With hybrid DFT (HSE06), we obtain for EuMgSb (space group I4/mmm) (remark: doubtful: it includes the strain energy of another functional's geometry) a formation energy of -0.86 eV/atom.

With MACE-MPA-0 (machine-learned potential), we obtain for Ta6FeBi2 (space group P-62m) a formation energy of 0.23 eV/atom.

Calculations on RbCoBiCl6 (space group P312) (FM spin arrangement) with DFT (LDA) (remark: doubtful: it includes the strain energy of another functional's geometry) yield a formation energy of -1.18 eV/atom.

Calculations on SrPtSn3 (space group I4mm) with PET-OMat-S (machine-learned potential) yield a formation energy of -0.62 eV/atom.